Calculated properties

We ran B3LYP-D4/C-PCM with no outer waters on the aqueous species Mn(C2H8N2)(OH)(H2O)2⁺ (distorted trigonal bipyramidal, sextet, ligand bound by 2 amine N; ligand, in any protonation state: ethylenediamine) and found that its shortest Mn–amine N bond distance is 2.239 Å, its longest bond from Mn to a ligand amine N is 2.268 Å, its length of the Mn–O(H) bond is 1.990 Å, its shortest manganese–water bond length is 2.224 Å and its longest Mn–O(H2O) bond is 2.284 Å.

We ran ωB97M-V/SMD//B3LYP-D4 on the Ge–O bond-breaking reaction Ge(OH)3-OSiH3 + F⁻ in water (SiGe oxide cluster model) (1 M etchant, no further explicit water, associative path) (remark: this method missed its lab check; with so few waters the barrier may be far off) and found that its gas-phase electronic contribution to the activation free energy at 25 °C is 53.0 kJ mol⁻¹, its continuum solvation correction ΔΔG_solv to the free-energy barrier at 25 °C is 23.8 kJ mol⁻¹, its contribution of the zero-point energy change to the free energy of activation at 25 °C is -3.9 kJ mol⁻¹, its thermal contribution to the activation enthalpy (excluding zero-point energy) at 25 °C is -1.3 kJ mol⁻¹ and its entropic contribution (−TΔS‡) to the Gibbs free energy of activation at 25 °C is 0.8 kJ mol⁻¹.

We ran r2SCAN on HSE06 geometries on Ta on Hf's site in HfO2 (Pca21) (charge 0, spin 1/2, about C1 symmetry, nucleus: O with 1 Ta at 2.02 Å and 2 Hf at 2.13 to 2.15 Å, 2.02 Å from the atom with the most spin) (remark: the electron may be partly the host's own) and found that its ¹⁷O NQCC is 2.29 MHz and its atomic spin population (Voronoi partitioning) is 0.035 electrons.

We ran PBEsol on HSE06 geometries on a defect pair of a Si-for-Zr substitution and a Sr-for-Zr substitution (SiZr–SrZr) in m-zirconium dioxide (charge -1, spin 1/2, about C1 symmetry, nucleus: Zr with 7 O at 2.08 to 2.27 Å, 2.27 Å from the atom with the most spin) (remark: this charge is never the stable one) and found that its quadrupolar coupling constant of ⁹¹Zr is -36.0 MHz and its atomic spin population (Voronoi partitioning) is -0.012 electrons.

When O on S's site next to Ti on Mo's site in 2H-MoS2 (P63/mmc) (2H polytype, at the measured lattice, charge -1, Cs symmetry, local vibrational mode: the 2nd highest of 3) is calculated with RPBE (remark: may lie within the host's longitudinal optical band), the ν_harm is 475 cm-1.

When As on Ga's site next to Sn on Ga's site in zinc-blende GaAs (F-43m) (charge 0, spin 1/2, about Cs symmetry, nucleus: Sn with 4 As at 2.57 to 2.61 Å, part of the defect, 4.87 Å from the atom with the most spin) is calculated with hybrid DFT (HSE06) (remark: rough, as it's sensitive to the k-mesh; the isotropic part lacks core polarization), the smallest-magnitude ¹¹⁹Sn A-tensor principal component is -0.64 MHz, the A(¹¹⁹Sn) principal value (middle in magnitude) is 6.17 MHz and the A(¹¹⁹Sn) principal value (largest in magnitude) is 7.92 MHz.

When a C atom (bonded to 2 H, C and Al; C-C 1.53 Å, C-Al 2.03 Å) of intact adsorbed AlEt3 on bare (0001)-oriented cobalt surface (adsorbed at a surface density of 1.19 × 10¹⁴ per cm²) is calculated with r2SCAN+rVV10 (remark: partly dissociated, with a bond stretched by over 18%; at best metastable, as a reacted form is lower), the d_min(C–H) is 1.10 Å, the d_max(C–H) is 1.11 Å and the z − z(top heavy atom of the adsorbate-free surface) is 2.6 Å.

We ran B3LYP-D4/C-PCM on the third transition state in the aqueous oxidation of the Si-As bond of SiH2(OH)-AsH2 (a cluster model of arsenic-doped silicon) by H2O2 with F⁻ (3 further explicit waters, etchant at 1 mol/L, its parts already together, multistep oxidation; at this point: As-O forms, O-O breaks and 2 H transfers) and found that its distance between the central Si and the leaving As is 4.843 Å and its magnitude of the imaginary wavenumber is 529 cm-1.